First-principles data

Task: estimate the r2SCAN meta-GGA result for Ti2Nb2RuAl7 intermetallic (Imm2, no. 44).
Answer: ΔEf -0.46 eV per atom

Q: What does SevenNet-l3i5 (machine-learned potential) give for LuInSc2Tl4Se8 (C2/m, no. 12) (at 0.5 GPa)?
A: The volume is 27.2 A^3/atom.

Task: estimate the r2SCAN meta-GGA result for the zirconium titanium nitride ZrTi2N3 (I4/mmm, no. 139) (-2.25% uniaxial deformation along [110]).
Answer: mean ε_trans 0.478 %

Q: What does DFT-LDA give for the cobalt gallium germanide CoGaGe (P4/nmm, no. 129) (-1.2% equibiaxial strain in (001)) (remark: doubtful: the smearing may have much effect on the result)?
A: The net magnetic moment μ is 0.00 μB/atom.

Q: What does r2SCAN meta-GGA give for MnBiO3 (Pm-3m)?
A: The ΔEf is -1.53 eV per atom.

Q: What does MACE-MPA-0 (machine-learned potential) give for SnGe2SiSe8 (P-4) (+0.5% biaxial strain in the (100) plane)?
A: The volume is 29.9 A^3/atom.

Task: estimate the r2SCAN meta-GGA result for Sn8Ge7Si (P3m1, no. 156) (+1% equibiaxial strain in (11-20)).
Answer: electronic density of states near the Fermi level (within about 0.4 eV) 0.119 states/eV per atom, E_strained − E_unstrained 1.828 meV per atom and average in-plane stress (tensile positive) 1.102 GPa

Task: estimate the r2SCAN meta-GGA result for the magnesium zinc tin oxide MgZnSnO4 (Cm, no. 8) (remark: doubtful: two programs disagree under PBEsol).
Answer: volume 12.7 A^3/atom